Calculated properties

formula  space group  case  theory  remark  result
cubic indium phosphide  F-43m, #216  +2% uniaxial strain along [111], other dimensions held  Vashishta (force field)  -  strain energy per atom 3.761 meV atom⁻¹; longitudinal stress in uniaxial tension (+) or compression (−) 2.357 GPa
Mg₃NCl₃  Pm-3m, #221  -  PET-OMat-S (machine-learned potential)  -  min. optical phonon freq. at Γ (imag. as negative) -162.6 cm-1
InGa₂BP₄  P3m1, #156  -  PBE  -  mean atomic volume 20.0 Å³/atom
FeCo₃PtNi₃  P4mm, #99  -  EAM (force field)  without LO-TO splitting  highest-frequency Γ mode without LO–TO splitting 306 cm-1
ordered AgMg₀.₅Hg₀.₅AsS₃  P1, #1  +1.5% uniaxial strain along [100]  PBEsol  doubtful  hole conductivity effective mass (directional harmonic mean) 0.896 m₀
ordered Mg₀.₂Zn₀.₈S₀.₈Se₀.₂  R3m, #160  +4.5% uniaxial strain along [0001]  PBE  -  a 3.876 Å; c-axis length 50.56 Å; density 3.734 g/cc; mean distance to the closest neighbouring atom 2.417 Å; d_min(Mg–first shell) 2.518 Å; longest Mg bond length in the first coordination shell 2.544 Å
TaNbN2  Imm2  -  PBE  without LO-TO splitting  highest-frequency Γ mode without LO–TO splitting 580 cm-1
ordered InTe₀.₁₂₅S₀.₃₇₅Se₀.₅  P3m1, #156  -1% uniaxial strain along [1-100]  PBE+D3(BJ)  -  mean atomic volume 28.8 Å³/atom
gamma-CuBr  F-43m  -1% biaxial strain in the (111) plane  r²SCAN  -  min. optical phonon freq. at Γ (imag. as negative) 133.3 cm-1
SnSi4CGe4  Cm  +1.6% biaxial strain in the (001) plane  r²SCAN  -  density of states N(E) averaged over approximately EF ± 0.2 eV 0.077 states/eV per atom; strain energy per atom 5.424 meV atom⁻¹; average in-plane stress (σxx + σyy)/2 (tensile > 0) 2.747 GPa
FeCoMn  P3m1  -  LDA  doubtful: it includes the strain energy of another functional's geometry  E_f -0.01 eV/atom
TaVSiGe  Pmm2, #25  -  rSCAN  -  E_f -0.19 eV/atom